DFT results

We ran LDA on a (110)-oriented surface of Sr2SnO4 [Cmce] (13.0 Å film) and found that its EA is 3.20 eV.
When a (100)-oriented surface of Tl2HgSnTe4 [I-42m] (8.4 Å film) is calculated with HSE06, the EA is 4.07 eV.
When a slab model of the (100) surface of BeTl2SiTe4 (about 8 Å thick (on the ordered crystal's own axes), with Se for the outermost Te) is calculated with BEEF-vdW, the EA is 5.11 eV.
We ran LDA on a (10-10)-oriented surface of Sr2MgS3 [P-3m1] (10.5 Å film) and found that its EA is 2.98 eV.
When the (110) surface of Mg2ZnS2Se [Cmc21] (12.0 Å film) is calculated with SCAN+rVV10, the EA is 3.25 eV.
We ran r2SCAN on a (11-20)-oriented surface of La2PdNiSb2 [P-6m2] (6.7 Å film) and found that its EA is 3.58 eV.
We ran PBEsol on a sheet of Hf2TiS6 and found that its EA is 5.51 eV.
When a 2D form of Nb2Sn3S10 [C2/m] (2 layers) is calculated with r2SCAN, the EA is 5.71 eV.
We ran r2SCAN on the (110) surface of Li2O [Fm-3m] (11.3 Å film) and found that its EA is 1.13 eV.
We ran HISS+SOC on a (100)-oriented surface of Ba2Bi2S5 [C2/m] (11.8 Å film) and found that its EA is 2.89 eV.
When a 2D form of InSb3Se4Te2 is calculated with r2SCAN (remark: doubtful), the EA is 4.91 eV.
We ran r2SCAN+SOC on a (001)-oriented surface of Sc3Ga2N5 [Immm] (7.7 Å film) and found that its EA is 2.83 eV.
When a sheet of ZrSHBr is calculated with HISS (remark: doubtful), the EA is 4.30 eV.
We ran r2SCAN on a (100)-oriented surface of Ag2GeS2Se [Cmc2_1] (5.9 Å film) and found that its EA is 4.02 eV.
When the (110) surface of NaPSe3 [C2/m] (12.0 Å film) is calculated with TASK, the EA is 3.71 eV.
We ran r2SCAN on a (010)-oriented surface of Ba2MgAl2As4 [C2/m] (4.0 Å film) and found that its EA is 2.08 eV.